Calculated properties

## 4H-silicon carbide (P6_3mc, No. 186), Fe replacing Si, 4H polytype, charge -2, spin 2, on the hexagonal site of Si, about Cs symmetry, nucleus: Si with 4 C at 1.82 to 1.91 Å, 3.07 Å from the atom with the most spin, mean of 3 alike
HSE06 results
remark: sensitive to the k-mesh; the isotropic part lacks core polarization
²⁹Si principal hyperfine coupling constant (smallest in magnitude): -5.77 MHz
middle principal silicon-29 HFC value by magnitude: -6.25 MHz
largest-magnitude principal component of A(²⁹Si): -7.55 MHz

## diamond cubic silicon, C interstitial complexed with a H interstitial, charge 0, spin 1/2, about C1 symmetry, nucleus: Si with 4 Si at 2.37 to 2.44 Å, 3.34 Å from the atom with the most spin
HSE06 results
remark: the isotropic part lacks core polarization
²⁹Si principal hyperfine coupling constant (smallest in magnitude): -56.3 MHz
middle principal silicon-29 HFC value by magnitude: -62.7 MHz
largest-magnitude principal component of A(²⁹Si): -65.8 MHz